Computed values

MnCoGe (P63/mmc), Rh substituting for Co, 1 in 12 by PBEsol -> ΔE_sub -0.11 eV
Zn2Sn2P3Sb (C2), selenium replacing antimony, 1/4 substitution by PBEsol -> ΔE_sub -0.34 eV
W2C (P-31m), molybdenum replacing tungsten, 1/18 substitution by HSE06 -> ΔE_sub -0.24 eV
Ag3AsO4 (P-43n), zinc replacing silver, 1/12 substitution by PET-OMAD-S (machine-learned potential) -> ΔE_sub -1.83 eV
Ba2WAlO6 (Fm-3m), gallium replacing aluminum, 1/4 substitution by MS1 (remark: doubtful: it includes the strain energy of another functional's geometry) -> ΔE_sub 3.10 eV
2H-TaSe2 (P63/mmc), Sb substituting for Ta, 1 in 8 by r²SCAN (remark: doubtful: it includes the strain energy of another functional's geometry) -> ΔE_sub 3.54 eV
Ti3Cu3O (Fd-3m), chlorine replacing oxygen, 1/4 substitution by optPBE-vdW (remark: doubtful: it includes the strain energy of another functional's geometry) -> ΔE_sub 4.94 eV
CaAuBi (Cmc21), magnesium replacing gold, 1/8 substitution by PBEsol -> ΔE_sub 0.78 eV
CuBiSe2 (Pnma), As substituting for Se (4-fold site), 1 in 16 by HSE06 (remark: doubtful: it includes the strain energy of another functional's geometry) -> ΔE_sub 1.43 eV
SrCa2Zn2 (C2/m), lanthanum replacing strontium, 1/5 substitution by SOGGA (remark: doubtful: it includes the strain energy of another functional's geometry) -> ΔE_sub 0.41 eV
Zr6RuBi2 (P31m), tantalum replacing zirconium (13-fold site), 1/18 substitution by LDA (remark: doubtful: it includes the strain energy of another functional's geometry) -> ΔE_sub 1.53 eV
BeHgS2 (P-4m2), silver replacing mercury, 1/8 substitution by LDA (remark: doubtful: it includes the strain energy of another functional's geometry) -> ΔE_sub 0.61 eV
Hf5Ge3 (P63/mcm), aluminum replacing germanium, 1/12 substitution by PET-MAD-S 1.6 (machine-learned potential) -> ΔE_sub 0.85 eV
BaCaZnSb2 (Cmc21), tellurium replacing antimony (8-fold site), 1/12 substitution by PBEsol (remark: doubtful) -> ΔE_sub -0.54 eV
cristobalite-type PNO (I212121), antimony replacing phosphorus, 1/12 substitution by PBEsol (remark: doubtful: the cell isn't fully relaxed) -> ΔE_sub 3.95 eV
Nb4SiC2 (Cmcm), indium replacing silicon, 1/6 substitution by BEEF-vdW (remark: doubtful: it includes the strain energy of another functional's geometry) -> ΔE_sub 2.46 eV
CdI2-type ZrTe2, tin replacing zirconium, 1/9 substitution by HSE06 (remark: doubtful: it includes the strain energy of another functional's geometry) -> ΔE_sub 3.30 eV
monoclinic ZnMoO4, magnesium replacing zinc, 1/8 substitution by r2SCAN+SOC -> ΔE_sub -3.03 eV
Zr2Pd4ZnAl (P-3m1), Co substituting for Pd (next to 4 Pd, 3 Zn and 4 Zr), 1 in 16 by PBEsol -> ΔE_sub 0.93 eV
purple plague (AuAl2) (Fm-3m), Na substituting for Al, 1 in 32 by PBEsol (remark: doubtful) -> ΔE_sub 1.30 eV
NbCu2 (P6/mmm), hafnium replacing niobium, 1/12 substitution by r²SCAN -> ΔE_sub -0.49 eV
AgCu7 (P2/m), lithium replacing copper (site 5 of 5), 1/28 substitution by PET-OMat-S (machine-learned potential) -> ΔE_sub -0.38 eV
KZn4P3 (R-3m), sulfur replacing phosphorus (6-fold site), 1/12 substitution by MACE-MPA-0 (machine-learned potential) -> ΔE_sub -0.51 eV
Pt5PbSi (P4/mmm), bismuth replacing silicon, 1/4 substitution by r²SCAN -> ΔE_sub 3.63 eV